DFT results

When Cu2Cd Laves phase (#194) is calculated with HSE (remark: not checked against measurements), the specific Sharvin conductance, (0001) plane is 0.674 ×10¹⁵ S/m², the specific Sharvin conductance, (10-10) plane is 0.837 ×10¹⁵ S/m², the specific Sharvin conductance, (11-20) plane is 0.861 ×10¹⁵ S/m², the specific Sharvin conductance, (10-11) plane is 0.816 ×10¹⁵ S/m² and the ⟨G/A⟩ in the ballistic limit, averaged over all plane normals is 0.804 ×10¹⁵ S/m².

We ran r²SCAN + SOC on SrAg2Ge2 (#139) (remark: not checked against measurements) and found that its specific Sharvin conductance, (001) plane is 0.547 ×10¹⁵ S/m², its specific Sharvin conductance, (100) plane is 0.425 ×10¹⁵ S/m², its specific Sharvin conductance, (110) plane is 0.429 ×10¹⁵ S/m², its specific Sharvin conductance, (101) plane is 0.446 ×10¹⁵ S/m², its specific Sharvin conductance, (111) plane is 0.436 ×10¹⁵ S/m² and its ⟨G/A⟩ in the ballistic limit, averaged over all plane normals is 0.470 ×10¹⁵ S/m².

We ran r²SCAN + SOC on HfPtSi (#62) (relaxed using the r2SCAN functional, b the shortest axis and c the longest) (remark: its Fermi surface is small, so slight doping could change this greatly) and found that its specific Sharvin conductance, (001) plane is 0.0314 ×10¹⁵ S/m², its specific Sharvin conductance, (100) plane is 0.0350 ×10¹⁵ S/m², its specific Sharvin conductance, (010) plane is 0.0486 ×10¹⁵ S/m², its specific Sharvin conductance, (110) plane is 0.0469 ×10¹⁵ S/m², its specific Sharvin conductance, (101) plane is 0.0332 ×10¹⁵ S/m² and its specific Sharvin conductance, (011) plane is 0.0459 ×10¹⁵ S/m².

We ran r²SCAN on La2InGe2 (P4/mbm) (r2SCAN structure) and found that its specific Sharvin conductance, (001) plane is 0.416 ×10¹⁵ S/m², its specific Sharvin conductance, (100) plane is 0.251 ×10¹⁵ S/m², its specific Sharvin conductance, (110) plane is 0.242 ×10¹⁵ S/m², its specific Sharvin conductance, (101) plane is 0.393 ×10¹⁵ S/m² and its specific Sharvin conductance, (111) plane is 0.373 ×10¹⁵ S/m².

When La2Ni5C3 (#127) (after r2SCAN structural relaxation) is calculated with r²SCAN + SOC, the specific Sharvin conductance, (001) plane is 0.0877 ×10¹⁵ S/m², the specific Sharvin conductance, (100) plane is 0.0864 ×10¹⁵ S/m², the specific Sharvin conductance, (110) plane is 0.0812 ×10¹⁵ S/m², the specific Sharvin conductance, (101) plane is 0.0902 ×10¹⁵ S/m² and the specific Sharvin conductance, (111) plane is 0.0903 ×10¹⁵ S/m².

We ran r²SCAN on Rh8Zn5B4 (#65) (DFT-r2SCAN optimised structure, c0 < a0 < b0) and found that its specific Sharvin conductance, (111) plane is 0.513 ×10¹⁵ S/m².

When Au2PbP2 (#63) (r²SCAN geometry, a < c < b setting) is calculated with r²SCAN, the specific Sharvin conductance, (111) plane is 0.515 ×10¹⁵ S/m².

We ran r²SCAN on C40 NbSi2 (#180) (after r2SCAN structural relaxation) and found that its specific Sharvin conductance, (0001) plane is 0.349 ×10¹⁵ S/m², its specific Sharvin conductance, (10-10) plane is 0.353 ×10¹⁵ S/m², its specific Sharvin conductance, (11-20) plane is 0.365 ×10¹⁵ S/m² and its specific Sharvin conductance, (10-11) plane is 0.380 ×10¹⁵ S/m².

We ran r²SCAN + SOC on nickeline (NiAs) (#194) (after r2SCAN structural relaxation) (remark: the lattice has imaginary phonons at 295 K in one or more functionals) and found that its specific Sharvin conductance, (0001) plane is 0.984 ×10¹⁵ S/m², its specific Sharvin conductance, (10-10) plane is 0.852 ×10¹⁵ S/m², its specific Sharvin conductance, (11-20) plane is 0.878 ×10¹⁵ S/m² and its specific Sharvin conductance, (10-11) plane is 0.872 ×10¹⁵ S/m².

We ran r²SCAN on Pd2Sn (#62) (relaxed using the r2SCAN functional, b the shortest axis and c the longest) and found that its specific Sharvin conductance, (111) plane is 0.563 ×10¹⁵ S/m².

When CrB-type YSi (DFT-r2SCAN optimised structure, c0 < a0 < b0) is calculated with HSE, the specific Sharvin conductance, (111) plane is 0.519 ×10¹⁵ S/m².

We ran r²SCAN + SOC on MoSn2 (P6222) (r2SCAN structure) and found that its specific Sharvin conductance, (0001) plane is 0.131 ×10¹⁵ S/m², its specific Sharvin conductance, (10-10) plane is 0.281 ×10¹⁵ S/m², its specific Sharvin conductance, (11-20) plane is 0.282 ×10¹⁵ S/m² and its specific Sharvin conductance, (10-11) plane is 0.274 ×10¹⁵ S/m².